| Crystal | System | Theory | Remark | Result |
|---|---|---|---|---|
| SiI3OCH3 adsorbed on Si-terminated TaSi2(10-12) | - | RPBE//rev-vdW-DF2 | the same calculation in rev-vdW-DF2 missed its lab check | energy of adsorption (negative = exothermic) 0.43 eV; formation energy with respect to gaseous CH₄, H₂O, SiH₄, HI and H₂ -0.73 eV |
| BH₂I on the (321) surface of molybdenum | - | r²SCAN+rVV10//rev-vdW-DF2 | the same calculation in rev-vdW-DF2 missed its lab check | energy of adsorption (negative = exothermic) -3.64 eV; E_f [BH₃(g)/HI(g)/H₂(g) reference] -4.34 eV |
| octafluorocyclobutane adsorbed on bare Ge(100), with buckled dimers (p(2×2)) | coverage 0.78 per nm², intact | ωB97M-V//r²SCAN+rVV10 | the same calculation in r2SCAN+rVV10 missed its lab check | adsorption energy, defined as E(adsorbate/surface) − E(surface) − E(free adsorbate) -0.46 eV |
| GeH₄ on am-InGaZnO₄ with a surface OH concentration of 6.9×10¹⁴ cm⁻² | coverage 0.86 per nm², intact | RPBE-D3//r²SCAN+rVV10 | not checked against measurements; one small patch, and a learned potential made the glass; the surface is metastable, as it has a lower form | adsorption energy, defined as E(adsorbate/surface) − E(surface) − E(free adsorbate) -0.35 eV |
| AlMe3 adsorbed on bare RuAl(110) | coverage 1.00 per nm², intact | rev-vdW-DF2 | the same calculation in r2SCAN+rVV10 missed its lab check; counts from the monomer, though the vapour can be largely dimers | adsorption energy, defined as E(adsorbate/surface) − E(surface) − E(free adsorbate) -1.85 eV |
| HCl adsorbed on Al/Co-terminated CoAl(110) | - | RPBE//rev-vdW-DF2 | the same calculation in rev-vdW-DF2 missed its lab check | energy of adsorption (negative = exothermic) -0.01 eV |
| hexafluorobutadiene adsorbed on Si(111), with one H on each top Si atom | coverage 0.87 per nm², intact | RPBE-D3//r²SCAN+rVV10 | not checked against measurements | adsorption energy, defined as E(adsorbate/surface) − E(surface) − E(free adsorbate) -0.23 eV |
| POCl₃ on clean Cu(111) | coverage 1.14 per nm², intact | vdW-DF2 | the same calculation in r2SCAN+rVV10 missed its lab check; at best metastable, as a reacted form is lower in r2SCAN+rVV10 | adsorption energy, defined as E(adsorbate/surface) − E(surface) − E(free adsorbate) -0.38 eV |
| MoO₂Cl₂ on H-covered Ru(0001) (θ_H = 1 ML, fcc hollows) | coverage 0.99 per nm², intact | rev-vdW-DF2 | not checked against measurements | adsorption energy, defined as E(adsorbate/surface) − E(surface) − E(free adsorbate) -0.38 eV |
| HCl adsorbed on Si-terminated tetragonal MoSi2(112) precovered with 8.1 Cl per nm² | 1.24 nm² cell | RPBE//rev-vdW-DF2 | the same calculation in rev-vdW-DF2 missed its lab check on clean surfaces; the surface itself rearranges; the layer rearranges into a lower form than its reference; may include a further rebuilding of the surface | energy of adsorption (negative = exothermic) 0.09 eV; coverage-induced change in adsorption energy from the clean surface (positive if weaker) 0.08 eV |
| CpH(ads) on Ir(211) | - | r²SCAN+rVV10//rev-vdW-DF2 | the same calculation in rev-vdW-DF2 missed its lab check | energy of adsorption (negative = exothermic) -3.75 eV; formation energy with CH₄(g) and H₂(g) as reference states 3.01 eV |
| AlMe2Cl adsorbed on GaN(10-10), with one NH2 on each top Ga and one H on each top N | coverage 1.01 per nm², intact | rev-vdW-DF2//r²SCAN+rVV10 | not checked against measurements; counts from the monomer, though the vapour can be largely dimers | adsorption energy, defined as E(adsorbate/surface) − E(surface) − E(free adsorbate) -1.73 eV |
| SiCl₃CH₂CHCH₂ adsorbed on CoSi(100) exposing both Co and Si atoms | - | rev-vdW-DF2 | this method missed its lab check; an adsorbed state has a lower form, perhaps behind a barrier | energy of adsorption (negative = exothermic) -1.62 eV; formation energy (gas-phase reference states: CH₄, SiH₄, HCl, H₂) -1.19 eV |
| SiBr4 adsorbed on bare α-Al2O3(0001) | coverage 0.73 per nm², intact | RPBE-D3//r²SCAN+rVV10 | not checked against measurements; at best metastable, as a reacted form is lower in r2SCAN+rVV10 | adsorption energy, defined as E(adsorbate/surface) − E(surface) − E(free adsorbate) -0.74 eV |
| atomic Cl adsorbed on bare zinc-blende ZnS(110) | coverage 0.82 per nm² | RPBE-D3//r²SCAN+rVV10 | the same calculation in r2SCAN+rVV10 missed its lab check; the gap nearly closes, so it's sensitive to the cell and method | adsorption energy, defined as E(adsorbate/surface) − E(surface) − E(free adsorbate) -1.37 eV; adsorption energy relative to ½ Cl₂ -0.08 eV |
| NH2 adsorbed on a free monolayer of WS2 | coverage 0.72 per nm², intact | ωB97M-V//r²SCAN+rVV10 | not checked against measurements | adsorption energy, defined as E(adsorbate/surface) − E(surface) − E(free adsorbate) -0.17 eV |
| ReO3Me adsorbed on α-cristobalite SiO2(101) with 4.9 single silanols per nm² | coverage 0.61 per nm², intact | ωB97M-V//r²SCAN+rVV10 | the same calculation in r2SCAN+rVV10 missed its lab check | adsorption energy, defined as E(adsorbate/surface) − E(surface) − E(free adsorbate) -0.66 eV |
| Al(CH3)2Cl adsorbed on Al-terminated θ-CuAl2(001) precovered with 15.7 Al per nm² | 1.46 nm² cell | rev-vdW-DF2 | this method missed its lab check on clean surfaces | energy of adsorption (negative = exothermic) -1.19 eV; coverage-induced change in adsorption energy from the clean surface (positive if weaker) 0.14 eV |
| HI adsorbed on Rh(111) | - | r²SCAN+rVV10//rev-vdW-DF2 | the same calculation in rev-vdW-DF2 missed its lab check; some starts fell apart, so it may be short-lived; the slab's lower magnetic state isn't used | energy of adsorption (negative = exothermic) -0.90 eV |
| C₂H₄ on fluorinated wurtzite ZnO(101̄0), surface F density 11.9 × 10¹⁴ cm⁻² | coverage 0.75 per nm², intact | ωB97M-V//r²SCAN+rVV10 | not checked against measurements; the surface is metastable, as it has a lower form; a bond of the surface opens | adsorption energy, defined as E(adsorbate/surface) − E(surface) − E(free adsorbate) -0.64 eV |
| SiH4 adsorbed on β-Si3N4(10-10) with 4.5 NH2 and 4.5 NH per nm² | coverage 0.76 per nm², intact | ωB97M-V//r²SCAN+rVV10 | not checked against measurements | adsorption energy, defined as E(adsorbate/surface) − E(surface) − E(free adsorbate) -0.33 eV |
| HfCl₄ on TiN(111) with the next N layer replaced by a full layer of O | coverage 1.08 per nm², intact | vdW-DF2 | not checked against measurements; an idealized termination; at best metastable, as a reacted form is lower in r2SCAN+rVV10 | adsorption energy, defined as E(adsorbate/surface) − E(surface) − E(free adsorbate) -0.44 eV |
| MeOH adsorbed on W(110), with half a layer of O in threefold hollows (2×1) | coverage 0.88 per nm², intact | RPBE | not checked against measurements | adsorption energy, defined as E(adsorbate/surface) − E(surface) − E(free adsorbate) -0.18 eV |
| H2 adsorbed on bare bixbyite Y2O3(111) | coverage 0.52 per nm², intact | HSE06-D3//r²SCAN+rVV10 | - | adsorption energy, defined as E(adsorbate/surface) − E(surface) − E(free adsorbate) -0.19 eV |
| Cl₂ adsorbed on NH₂/NH₃-terminated AlN(0001), 3 NH₂ and 1 NH₃ per 4 top Al atoms | coverage 1.00 per nm², intact | HSE06-D3//r²SCAN+rVV10 | not checked against measurements; the slab has an unscreened polarization field | adsorption energy, defined as E(adsorbate/surface) − E(surface) − E(free adsorbate) -0.44 eV |
| H₂/fluorinated m-HfO₂(1̄11) (18.3 F nm⁻²) | coverage 0.76 per nm², intact | HSE06-D3//r²SCAN+rVV10 | not checked against measurements; the surface is metastable, as it has a lower form | adsorption energy, defined as E(adsorbate/surface) − E(surface) − E(free adsorbate) -0.11 eV |
| HI(ads) on NbSi₂(101̄2) with Si termination | - | r²SCAN+rVV10//rev-vdW-DF2 | the same calculation in rev-vdW-DF2 missed its lab check | energy of adsorption (negative = exothermic) -0.39 eV |
| 1,2,4-triazole adsorbed on hydroxylated anatase TiO2(001), with 4.7 terminal OH per nm² | coverage 0.78 per nm², intact | ωB97M-V//r²SCAN+rVV10 | not checked against measurements; the real surface's reconstruction is left out | adsorption energy, defined as E(adsorbate/surface) − E(surface) − E(free adsorbate) -1.19 eV |
| O₂ adsorbate on a clean TiSi₂(001) substrate (C54 phase) | coverage 0.64 per nm², intact | rev-vdW-DF2 | not checked against measurements; the thin slab distorts; the surface is metastable, as it has a lower form; at best metastable, as a reacted form is lower in r2SCAN+rVV10 | adsorption energy, defined as E(adsorbate/surface) − E(surface) − E(free adsorbate) -3.61 eV |
| SiHCl₃ bound to hydroxylated monoclinic ZrO₂(1̄11), areal density of bridging OH 4.5/nm² | coverage 0.75 per nm², intact | r²SCAN+rVV10 | not checked against measurements; at best metastable, as a reacted form is lower in r2SCAN+rVV10; a bond of the surface opens | adsorption energy, defined as E(adsorbate/surface) − E(surface) − E(free adsorbate) -2.16 eV |
| BuSH adsorbed on Co(0001), with a full layer of H in fcc hollows | coverage 1.19 per nm², intact | rev-vdW-DF2 | not checked against measurements | adsorption energy, defined as E(adsorbate/surface) − E(surface) − E(free adsorbate) -0.53 eV |
| HfCl₄/OH:4H-SiC(0001), with each top-layer Si bonded to a single OH | coverage 1.02 per nm², intact | r²SCAN+rVV10 | not checked against measurements; an idealized termination | adsorption energy, defined as E(adsorbate/surface) − E(surface) − E(free adsorbate) -0.44 eV |